We ran optB88-vdW//rev-vdW-DF2 on the reaction CCCCC* → CCCC* + C* on Ni/Si-terminated NiSi(111) (remark: the same calculation in rev-vdW-DF2 missed its lab check; the surface itself rearranges) and found that its forward barrier Ea,fwd, referenced to the adsorbed reactant is 1.95 eV. When the reaction N(CH3)2* → CH3NCH2* + H* on Si-terminated ZrSi2(021) (axes c < a < b) is calculated with optB88-vdW//rev-vdW-DF2 (remark: the same calculation in rev-vdW-DF2 missed its lab check), the forward barrier Ea,fwd, referenced to the adsorbed reactant is 1.35 eV. We ran RPBE//rev-vdW-DF2 on the reaction Ta(N(CH3)2)4* → Ta(N(CH3)2)3* + N(CH3)2* on N-terminated ε-TaN(10-11) (remark: the top lies below the separated reactants or products) and found that its forward barrier Ea,fwd, referenced to the adsorbed reactant is -0.03 eV. We ran rev-vdW-DF2 on dissociation of adsorbed SiCl₃N(CH₃)₂ into SiCl₂N(CH₃)₂* and Cl* on Si-terminated NiSi₂(111) (remark: this method missed its lab check) and found that its forward barrier Ea,fwd, referenced to the adsorbed reactant is 0.78 eV and its apparent activation energy relative to the gas-phase reactant is 0.17 eV. We ran r2SCAN+rVV10//rev-vdW-DF2 on the reaction Mo(C2H5)Cp2Cl* → Mo(C2H4)Cp2Cl* + H* on Mo(110) (remark: the same calculation in rev-vdW-DF2 missed its lab check; the barrier may be far too high, as the path may not begin at the reactant's lowest pose; only an estimate, as no saddle converged) and found that its forward barrier Ea,fwd, referenced to the adsorbed reactant is 0.48 eV. We ran optB88-vdW//rev-vdW-DF2 on the reaction CpH* → (Cp)* + H* on Ru(0001) (remark: the same calculation in rev-vdW-DF2 missed its lab check) and found that its forward barrier Ea,fwd, referenced to the adsorbed reactant is 0.34 eV and its apparent activation energy relative to the gas-phase reactant is -1.87 eV. We ran RPBE//rev-vdW-DF2 on the dissociation of adsorbed MoH₂ into adsorbed MoH and H on Mo/N-terminated β-Mo₂N(001) and found that its forward barrier Ea,fwd, referenced to the adsorbed reactant is 0.75 eV. We ran optB88-vdW//rev-vdW-DF2 on the reaction SiH3N(CH3)2* → N(CH3)2* + SiH3* on Si-terminated tetragonal WSi2(112) (remark: the same calculation in rev-vdW-DF2 missed its lab check) and found that its forward barrier Ea,fwd, referenced to the adsorbed reactant is 0.64 eV and its apparent activation energy relative to the gas-phase reactant is -0.69 eV. We ran rev-vdW-DF2 on the dissociation step *CCHCHCC → *CCHCHC + *C on the (211) facet of Ir (remark: this method missed its lab check; the barrier may be too low, as DFT didn't follow the whole path) and found that its forward barrier Ea,fwd, referenced to the adsorbed reactant is 1.28 eV. When the reaction SiHF3* → SiHF2* + F* on Si-terminated hexagonal MoSi2(10-11) is calculated with optB88-vdW//rev-vdW-DF2 (remark: the same calculation in rev-vdW-DF2 missed its lab check), the forward barrier Ea,fwd, referenced to the adsorbed reactant is 1.01 eV and the apparent activation energy relative to the gas-phase reactant is 0.70 eV. When dissociation of adsorbed Al(CH₃) into Al* and CH₃* on Al/Sc-terminated Al₃Sc(111) is calculated with optB88-vdW//rev-vdW-DF2 (remark: the same calculation in rev-vdW-DF2 missed its lab check; a stray imaginary mode, so a lower structure may lie near), the forward barrier Ea,fwd, referenced to the adsorbed reactant is 1.19 eV. We ran r2SCAN+rVV10//rev-vdW-DF2 on the reaction CHCCH* → CHC* + CH* on Rh(211) (remark: the same calculation in rev-vdW-DF2 missed its lab check; DFT didn't follow the whole path; the slab's lower magnetic state isn't used) and found that its forward barrier Ea,fwd, referenced to the adsorbed reactant is 0.59 eV. We ran optB88-vdW//rev-vdW-DF2 on the reaction Co(tmeda)Cl2* → CoCl2* + tmeda* on Si-terminated CoSi2(111) (tmeda: tetramethylethylenediamine) (remark: the same calculation in rev-vdW-DF2 missed its lab check; the barrier may be far too high, as the path may not begin at the reactant's lowest pose; only an estimate, as no saddle converged) and found that its forward barrier Ea,fwd, referenced to the adsorbed reactant is 0.39 eV and its apparent activation energy relative to the gas-phase reactant is -1.61 eV. We ran optB88-vdW//rev-vdW-DF2 on the decomposition of adsorbed NH to H and N adatoms over hafnium/nitrogen-terminated HfN(100) (remark: the same calculation in rev-vdW-DF2 missed its lab check; the program warned about an electronic state) and found that its forward barrier Ea,fwd, referenced to the adsorbed reactant is 2.08 eV. We ran optB88-vdW//rev-vdW-DF2 on the reaction AlH(Me-amd)* → Al(Me-amd)* + H* on Al/Ni-terminated NiAl(110) (Me-amd: N,N'-dimethylacetamidinate) (remark: the same calculation in rev-vdW-DF2 missed its lab check) and found that its forward barrier Ea,fwd, referenced to the adsorbed reactant is 0.16 eV. When the elementary step Ir(CH₂CHCH₂)(CO)₂* → Ir(CO)₂* + CH₂CHCH₂* on IrAl(110) with mixed Al/Ir termination is calculated with rev-vdW-DF2 (remark: this method missed its lab check), the forward barrier Ea,fwd, referenced to the adsorbed reactant is 0.90 eV. When the elementary step Al(CH₂CHCH₂)(C₂H₅)₂* → Al(CH₂CHCH₂)(C₂H₅)* + C₂H₅* on CoAl(110) with mixed Al/Co termination is calculated with rev-vdW-DF2 (remark: this method missed its lab check; a bond is so stretched that an adsorbate may be little more than its pieces; close to its periodic image, so may depend on the cell's size; the barrier may be far too high, as the path may not begin at the reactant's lowest pose; the path may not begin at the reactant's pose), the forward barrier Ea,fwd, referenced to the adsorbed reactant is 0.34 eV. When the reaction RhCp(CO)* → Rh(Cp)* + CO* on Al/Rh-terminated RhAl(110) is calculated with RPBE//rev-vdW-DF2, the forward barrier Ea,fwd, referenced to the adsorbed reactant is 0.50 eV. When decomposition of adsorbed Al(C₂H₅)₂I to adsorbed Al(C₂H₅)I and adsorbed C₂H₅ on Al-terminated θ-CuAl₂(001) is calculated with optB88-vdW//rev-vdW-DF2 (remark: the same calculation in rev-vdW-DF2 missed its lab check), the forward barrier Ea,fwd, referenced to the adsorbed reactant is 0.35 eV and the apparent activation energy relative to the gas-phase reactant is -1.29 eV. We ran r2SCAN+rVV10//rev-vdW-DF2 on the CH₂C(CH₂)NH₂* → CH₂C(CH₂)NH* + H* step on the Ni-terminated δ-Ni₂Si(100) slab (axes b < a < c) (remark: the same calculation in rev-vdW-DF2 missed its lab check) and found that its forward barrier Ea,fwd, referenced to the adsorbed reactant is 1.36 eV. We ran r2SCAN+rVV10//rev-vdW-DF2 on CNH₂_ad → CNH_ad + H_ad on IrSi (011) (Si-terminated, axes b < a < c) (remark: the same calculation in rev-vdW-DF2 missed its lab check) and found that its forward barrier Ea,fwd, referenced to the adsorbed reactant is 1.02 eV. When dissociation of adsorbed CH₃CHCHC into CH₂CHCHC* and H* on Al-terminated RuAl(100) is calculated with rev-vdW-DF2 (remark: this method missed its lab check; the barrier may be too low, as DFT didn't follow the whole path), the forward barrier Ea,fwd, referenced to the adsorbed reactant is 1.27 eV. We ran rev-vdW-DF2 on the reaction TiCpCl* → TiCl* + (Cp)* on Si-terminated C49-TiSi2(021) (axes a < c < b) (remark: this method missed its lab check; the surface itself rearranges; the barrier may be far too high, as the path may not begin at the reactant's lowest pose; DFT didn't follow the whole path) and found that its forward barrier Ea,fwd, referenced to the adsorbed reactant is 1.42 eV. We ran rev-vdW-DF2 on the reaction SiH3* → SiH2* + H* on Si-terminated TiSi(210) (axes b < c < a) (remark: this method missed its lab check) and found that its forward barrier Ea,fwd, referenced to the adsorbed reactant is 0.23 eV.